Computed values

Crystal  System  Method  Remark  ²H QCC (C_Q) [MHz]  EFG asymmetry parameter η
a-InGaO (In:Ga = 1:5)  H atom (neighbours Ga at 1.69 Å (which has 4 O), Ga at 1.88 Å (4 O); nearest O at 2.39 and 2.42 Å) at an O vacancy holding one H (charge +1; as H on metal; the missing O was bonded to 4 Ga; nearest metals Ga at 1.9 Å, Ga at 2.1 Å, Ga at 2.5 Å, Ga at 2.7 Å and Ga at 3.0 Å)  HSE06 on r2SCAN geometries  such values missed their lab check, which had only other elements; a learned potential made the glass; the structure isn't a minimum in HSE06; includes a lasting rearrangement of the glass  0.042  0.89
a-InGaO (In:Ga = 3:1)  H atom (of a hydroxyl; nearest O at 1.013 and 1.56 Å; its O has In at 2.25 Å (which has 5 O), In at 2.28 Å (6 O), In at 2.36 Å (7 O)) at interstitial H (charge -1; as a hydroxyl; nearest metals In at 2.5 Å, In at 2.5 Å, In at 2.6 Å, In at 2.8 Å and In at 3.2 Å)  HSE06 on r2SCAN geometries  such values missed their lab check, which had only other elements; a learned potential made the glass; metals trap two of the electrons, and in HSE06 such forms are almost never as stable as charge +1; includes a lasting rearrangement of the glass  0.162  0.08
amorphous In-Ga-Zn-O (In:Ga:Zn = 1:3:6)  H atom (neighbours Zn at 1.69 Å (which has 3 O), Zn at 1.69 Å (3 O); nearest O at 2.63 and 2.71 Å) at an O vacancy holding one H (charge +1; as H on metal; the missing O was bonded to 1 Ga and 3 Zn; nearest metals Zn at 1.8 Å, Zn at 1.8 Å, Zn at 2.7 Å, Zn at 2.9 Å and Ga at 2.9 Å)  HSE06 on r2SCAN geometries  such values missed their lab check, which had only other elements; a learned potential made the glass; includes a lasting rearrangement of the glass  0.055  0.60
amorphous In-Ga-Zn oxide (In:Ga:Zn = 1:4:1)  H atom (of a hydroxyl; nearest O at 0.989 and 1.63 Å; its O has Ga at 1.85 Å (which has 5 O), Zn at 1.94 Å (4 O)) at an O vacancy holding two H (charge +2; as one H on metal and a hydroxyl; the missing O was bonded to 3 Ga and 1 Zn; nearest metals Ga at 1.8 Å, Ga at 2.0 Å, Ga at 2.4 Å, Zn at 2.7 Å and Ga at 3.5 Å)  HSE06 on r2SCAN geometries  such values missed their lab check, which had only other elements; a learned potential made the glass  0.211  0.09
a-InZnO (In:Zn = 5:1)  H atom (of a hydroxyl; nearest O at 0.978 and 2.13 Å; its O has In at 2.05 Å (which has 4 O), In at 2.18 Å (6 O)) at interstitial H (charge -1; as a hydroxyl; nearest metals In at 2.7 Å, In at 2.7 Å, In at 2.9 Å, In at 3.3 Å and In at 3.3 Å)  HSE06 on r2SCAN geometries  such values missed their lab check, which had only other elements; a learned potential made the glass; metals trap two of the electrons, and in HSE06 such forms are almost never as stable as charge +1; includes a lasting rearrangement of the glass  0.261  0.07
a-GaZnO (Ga:Zn = 1:2)  H atom (neighbours Ga at 1.63 Å (which has 4 O), Zn at 1.77 Å (3 O); nearest O at 2.75 and 2.84 Å; H at 2.15 Å) at an O vacancy holding two H (charge 0; as two H on metals; the missing O was bonded to 2 Ga and 1 Zn; nearest metals Zn at 1.7 Å, Ga at 2.3 Å, Ga at 2.3 Å, Zn at 3.4 Å and Ga at 3.4 Å)  DFT-r2SCAN  such values missed their lab check, which had only other elements; a learned potential made the glass  0.084  0.14
amorphous Ga-Zn oxide (Ga:Zn = 5:1)  H atom (of a hydroxyl; nearest O at 0.973 and 2.28 Å; its O has Ga at 1.89 Å (which has 4 O), Ga at 1.89 Å (4 O)) at interstitial H (charge +1; as a hydroxyl; nearest metals Ga at 2.4 Å, Ga at 2.4 Å, Ga at 2.8 Å, Ga at 3.0 Å and Ga at 3.1 Å)  HSE06 on r2SCAN geometries  such values missed their lab check, which had only other elements; a learned potential made the glass  0.276  0.09
amorphous In-Ga-Zn oxide (In:Ga:Zn = 2:1:3)  H atom (neighbours In at 1.97 Å (which has 5 O), In at 1.97 Å (5 O); nearest O at 2.57 and 2.58 Å) at an O vacancy holding one H (charge -1; as H on metal; the missing O was bonded to 3 In and 1 Zn; nearest metals In at 2.0 Å, In at 2.1 Å, Zn at 2.4 Å, Zn at 3.2 Å and Zn at 3.2 Å)  LAK on r2SCAN geometries  such values missed their lab check, which had only other elements; a learned potential made the glass; it may ionize in a larger cell; metals trap two of the electrons, and in HSE06 such forms are almost never as stable as charge +1; includes a lasting rearrangement of the glass  0.056  0.15